First-principles data

Compound; System; Functional; Remark; Result
bare TiN(100) surface; "surface Ti atom (bonded to 5 N, and to Xe of the adsorbate; 0.1 Å below the adsorbate-free surface's top heavy atom) beside reacted XeF2 (split into Xe (on Ti) and 2 × F (on Ti)), surface coverage 0.86 nm⁻²"; RPBE ΔSCF on r2SCAN+rVV10 geometries; "its lab check passed, but had no case like this; other products may be lower"; ΔE_B(Ti 2p3/2) relative to the substrate line 0.05 eV
clean (001)-oriented C54 TiSi2 surface; "surface Ti atom (bonded to 8 Si, and to F of the adsorbate; 0.2 Å above the adsorbate-free surface's top heavy atom) beside reacted octafluorocyclobutane (split into F (on Ti), C4F5 (on Ti) and 2 × F (on Si and Ti)), surface coverage 0.64 nm⁻²"; PBEsol ΔSCF on r2SCAN+rVV10 geometries; "its lab check passed, but had no case like this; the thin slab distorts; the surface is metastable, as it has a lower form; other products may be lower"; ΔE_B(Ti 2p3/2) relative to the substrate line 1.01 eV
bare TiO2 anatase (101) surface; "surface Ti atom (bonded to 6 O, and to F of the adsorbate; 1.5 Å below the adsorbate-free surface's top heavy atom) beside reacted F2 (split into 2 × F (on Ti)), surface coverage 0.86 nm⁻²"; r2SCAN ΔSCF on r2SCAN+rVV10 geometries; "its lab check passed, but had no case like this; other products may be lower; less sure for a transition metal in a compound"; "ΔE_B(Ti 2p3/2) relative to the substrate line 0.28 eV; initial-state part of BE(Ti 2p3/2) − BE(substrate Ti 2p3/2) 0.26 eV; core-hole screening contribution to the Ti 2p3/2 BE shift relative to the substrate signal 0.02 eV"